Within mBEEF, AlPt$_{5}$ (No. 123) is found to have a mean density of states in a window of roughly ±0.4 eV centred on E$_{F}$ of 0.962 states/eV per atom.
Within DFT-r2SCAN, Lu$_{3}$LaTe$_{2}$SeS (No. 6) is found to have a mean density of states in a window of roughly ±0.4 eV centred on E$_{F}$ of 0.369 states/eV per atom, a Hill-averaged shear modulus G$_{H}$ of 35.42 GPa, a Hill Young's modulus E$_{H}$ of 91.72 GPa, an excess enthalpy over a mechanical mixture of P2/m La$_{4}$Te$_{2}$SeS and P2/m Lu$_{4}$Te$_{2}$SeS of 13.66 meV per atom, a Poisson's ratio from the Hill-averaged bulk and shear moduli of 0.295 and a longitudinal sound speed in the polycrystalline material of 3.816 km s⁻¹.
Within BEEF-vdW, Zr$_{8}$La (No. 139) is found to have a mean density of states in a window of roughly ±0.4 eV centred on E$_{F}$ of 1.457 states/eV per atom.
Magnesium incorporated on the calcium sublattice (MgCa) in Ga$_{4}$Au$_{2}$YCa (No. 38) (on 1 of 4 sublattice sites) was studied in DFT-HSE06, where its mean density of states in a window of roughly ±0.4 eV centred on E$_{F}$ equals 0.225 states/eV per atom.
Gallium incorporated on the tin sublattice (GaSn) in a sheet of SnZrSe$_{4}$ (with 25% gallium) was studied in rSCAN, where its mean density of states in a window of roughly ±0.4 eV centred on E$_{F}$ equals 0.369 states/eV per atom.
Within BEEF-vdW, cobalt incorporated on the zinc sublattice (CoZn) (next to 10 Zn) in Zn$_{11}$NiMg (No. 2) (on 1 of 22 sublattice sites) is found to have a mean density of states in a window of roughly ±0.4 eV centred on E$_{F}$ of 0.339 states/eV per atom.
Within DFT-r2SCAN, magnesium incorporated on the silver sublattice (MgAg) in Sn$_{2}$AuCu$_{4}$Ag (No. 38) (on 1 of 4 sublattice sites) is found to have a mean density of states in a window of roughly ±0.4 eV centred on E$_{F}$ of 0.243 states/eV per atom.
Within DFT-HSE06, indium incorporated on the aluminum sublattice (InAl) (10-fold site) in Al$_{3}$NiRh$_{2}$TiHf$_{2}$ (No. 38) (on 1 of 9 sublattice sites) is found to have a mean density of states in a window of roughly ±0.4 eV centred on E$_{F}$ of 0.281 states/eV per atom.
Within DFT-r2SCAN, a neutral native tin interstitial (Sn$_{i}$) in Sn$_{2}$In$_{2}$Cu (No. 15) (30-atom host supercell) is found to have a mean density of states in a window of roughly ±0.4 eV centred on E$_{F}$ of 0.395 states/eV per atom.
Br substituting for P in La4GePTe2 (P2/m) (1 in 4) was studied in r2SCAN+SOC, where its mean density of states in a window of roughly ±0.4 eV centred on E$_{F}$ equals 0.379 states/eV per atom.
Au substituting for Ir (next to 1 Cr and 11 Ir) in CrIr8 (I4/mmm) (1 in 24) was studied in DFT-PBEsol, where its mean density of states in a window of roughly ±0.4 eV centred on E$_{F}$ equals 0.844 states/eV per atom.
Within HISS, a neutral Au-on-La antisite in La2PtAu3Al4 (P-4m2) (30-atom cell) is found to have a mean density of states in a window of roughly ±0.4 eV centred on E$_{F}$ of 0.388 states/eV per atom.